DFT results

trigonal HgZn$_{3}$S$_{3}$Te (P3m1), P substituting for S (next to 3 Hg and 1 Zn), 1 of 12 replaced
functional: HSE06
remark: doubtful
total magnetization of the cell: 0.000 μ_B
highest spin moment of any atom: 0.000 μ_B

BaZnCl4 (Pbcn), neutral Cl vacancy (site 1 of 2), 24-atom cell
functional: r2SCAN+D4
total magnetization of the cell: 1 μ_B
highest spin moment of any atom: 0.227 μ_B

orthorhombic Sr$_{2}$In$_{4}$O$_{7}$N (Pma2), intermediate pair
functional: r2SCANh
total magnetization of the cell: 2 μ_B
highest spin moment of any atom: 0.757 μ_B

orthorhombic CoCrFeO$_{4}$ (Imma), neutral Cr vacancy, simulation box of 28 atoms
functional: HISS
remark: not the ground state; doubtful: the run may have ended in a false, metastable or unconverged electronic or spin state
total magnetization of the cell: 38 μ_B

orthorhombic CaMnOS (Cmc2$_{1}$), neutral Mn self-interstitial, simulation box of 32 atoms
functional: r²SCAN
remark: not the ground state
total magnetization of the cell: 43 μ_B
highest spin moment of any atom: 4.079 μ_B

tetragonal Zn$_{25}$Fe$_{2}$Se$_{27}$ (I$\bar{4}$m2), intermediate pair
functional: GAM
total magnetization of the cell: 8 μ_B
highest spin moment of any atom: 3.350 μ_B

tetragonal MgHgZn$_{2}$Te$_{4}$ (I$\bar{4}$), Ga substituting for Hg, 1 of 4 replaced
functional: GGA-PBEsol
remark: doubtful
total magnetization of the cell: 0.416 μ_B
highest spin moment of any atom: 0.089 μ_B

delta-LiAlO$_{2}$, Hg substituting for Al, 1 of 10 replaced
functional: WC
total magnetization of the cell: 1 μ_B
highest spin moment of any atom: 0.231 μ_B

hexagonal Ba$_{3}$As$_{2}$P (P$\bar{6}$2m), neutral Ba vacancy (site 1 of 2), simulation box of 36 atoms
functional: GGA-PBEsol
remark: doubtful: the moment doesn't fit the electron count, so bands are partly filled on this k-mesh
total magnetization of the cell: 1.572 μ_B
highest spin moment of any atom: 0.117 μ_B

tetragonal Be$_{2}$Zn$_{3}$SSe$_{4}$ (I$\bar{4}$m2), As substituting for S, 1 of 5 replaced
functional: r²SCAN
total magnetization of the cell: 1 μ_B
highest spin moment of any atom: 0.294 μ_B

monoclinic CuCd$_{2}$GaS$_{4}$ (Cm), neutral antisite Cd on the Ga sublattice, simulation box of 32 atoms
functional: LDA
remark: doubtful
total magnetization of the cell: 0.004 μ_B
highest spin moment of any atom: 0.001 μ_B

tetragonal Ba$_{3}$InSe$_{4}$Cl (I4/mcm), neutral In vacancy, simulation box of 36 atoms
functional: GGA-PBEsol
total magnetization of the cell: 1 μ_B
highest spin moment of any atom: 0.365 μ_B